Calculated properties

1. Zr3AlC2 MAX phase [P63/mmc]: PET-MAD-S 1.6 (machine-learned potential) formation energy -0.9 eV per atom
2. Si₂GeSn [Pmm2, orthorhombic], +2% axial strain in the [001] direction: PW91 strain energy 2.615 meV per atom, stress along the uniaxial loading direction (positive for tension) 1.739 GPa